Simulation summary

Crystal & Symmetry & System & Method & Calculated band gap [eV] & experiment \\
\hline
ZrS2 & #186 & freestanding sheet, 3L & HSE06@PBE & 1.97 & bulk ZrS2 (phase not stated): band gap = 1.68 eV (single crystal, 298 K, indirect, E perpendicular to c, optical transmission) \\